First-principles data

When Pb5Si10C (P3m1) is calculated with HSE06, the theoretical band gap Eg is 0.00 eV.
We ran r2SCAN on Pt2AgCu2In (P3m1) and found that its theoretical band gap Eg is 0.00 eV.
When PI5 (P4/nmm) is calculated with HSE06+D3(BJ), the theoretical band gap Eg is 0.00 eV.
We ran SCAN on β-Mo2N (+2.4% shear strain between [110] and [001]) and found that its theoretical band gap Eg is 0.00 eV. Experimentally, unstrained Mo2N (phase not stated) has a band gap of 0 eV (a metal, no gap).
We ran r2SCAN on BaMg2Si2O7 (C2/c) (+4.5% biaxial strain in the (001) plane) and found that its theoretical band gap Eg is 4.98 eV.
When MoB (I41/amd) is calculated with HSE06, the theoretical band gap Eg is 0.00 eV. Experimentally, it has a band gap of 0 eV (α, metallic, no gap).
We ran LAK on CdAs2 (Pna2_1) and found that its theoretical band gap Eg is 1.44 eV. In experiments on CdAs2 (I4122), the band gap is 1.0 eV (approximate value, crystalline).
We ran r²SCANh on cinnabar (HgS) (-1.5% biaxial strain in the (11-20) plane) and found that its theoretical band gap Eg is 2.44 eV. Experimentally, unstrained HgS (red HgS, P3121) has a band gap of 2.1 eV.